According to rVV10, C₁₂H₄F₄Cl₂O₂ in P-1 (under 2 GPa) has a frequency of the lowest Γ-point optical mode (negative values denote imaginary frequencies) of 50.81 cm⁻¹. At the GGA-PBEsol level, AlB2-type hafnium diboride in P6/mmm (uniaxially strained by +1% along [0001]) shows a frequency of the lowest Γ-point optical mode (negative values denote imaginary frequencies) of 444.3 cm⁻¹. At the PET-OMat-S (machine-learned potential) level, SbNiO₃ in Pnma (remark: not the ground state) shows a frequency of the lowest Γ-point optical mode (negative values denote imaginary frequencies) of -411.7 cm⁻¹. At the GGA-PBEsol level, HfNiGa₂ in Cmcm shows a frequency of the lowest Γ-point optical mode (negative values denote imaginary frequencies) of 92.23 cm⁻¹. According to PET-OMAD-S (machine-learned potential), Au₂Cu₄Sn₃ in C2/m has a frequency of the lowest Γ-point optical mode (negative values denote imaginary frequencies) of 26.26 cm⁻¹. At the PET-MAD-S 1.6 (machine-learned potential) level, LaV2Si2C in P4/mmm shows a frequency of the lowest Γ-point optical mode (negative values denote imaginary frequencies) of 145.0 cm⁻¹. At the r²SCAN level, Ni₅S in C2/m shows a frequency of the lowest Γ-point optical mode (negative values denote imaginary frequencies) of -117.1 cm⁻¹. According to PET-OMat-S (machine-learned potential), MnPd3Ni12 in P4/mmm has a frequency of the lowest Γ-point optical mode (negative values denote imaginary frequencies) of 74.60 cm⁻¹.